Zr2CBi(0001) surface [P63/mmc, No. 194] by r2SCAN -> surface energy per unit area 1.1 J/m²